First-principles data

## LiCuMgS2 in No. 156
an optimally tuned hybrid with spin-orbit coupling results
theoretical Eg: 3.21 eV

## Rb2LiScSb2 in No. 49
DFT (r2SCAN) results
E_f: -0.85 eV atom⁻¹

## LiYVO4 in P-421m
r²SCAN+U results
volume: 11.1 Å³/atom

## Mn2NiAs in No. 63
DFT (r2SCAN) results
E_f: -0.34 eV atom⁻¹

## CuTeSBr in P21/c
hybrid DFT (HSE06) results
theoretical Eg: 2.03 eV

## chalcopyrite-type LiPN2
TASK results
theoretical Eg: 5.25 eV

## LiAlS2 in I-42d
DFT (PBE) results
calculated density: 2.02 g/cm³
energy relative to competing phases: 2 meV per atom
energy of cohesion: 4.08 eV atom⁻¹

## KPb2FeO6 in No. 6
r²SCAN+U results
largest site-resolved magnetic moment: 3.99 Bohr magnetons
net magnetization: 0.00 T
min(E_non-FM) − EFM: -2 meV per magnetic atom

## TlTaB2O6 in No. 9
DFT (r2SCAN) results
calculated density: 6.09 g/cm³
energy relative to competing phases: 1 meV per atom
energy of cohesion: 6.50 eV atom⁻¹

## Li2ZnB2O5 in Pna21
hybrid DFT (HSE06) results
theoretical Eg: 6.08 eV

## Te3I2 in No. 12
r²SCAN+D4 results
calculated density: 5.56 g/cm³
energy relative to competing phases: 197 meV per atom
density of states at the Fermi level: 0.57 per eV per atom

## Bi3O4I in No. 123
an optimally tuned hybrid with spin-orbit coupling results
theoretical Eg: 2.28 eV

## KN3 in No. 10
hybrid DFT (HSE06) results
theoretical direct band gap: 5.11 eV

## RbUF4 in No. 57
DFT (r2SCAN) results
remark: the magnetic order is undecided
net magnetic moment μ: 0.50 μ_B/atom

## BiAl4Se5 in No. 25
hybrid DFT (HSE06) results
theoretical direct band gap: 2.12 eV

## CsKPd in No. 62
DFT (PBE) results
E_f: 0.05 eV atom⁻¹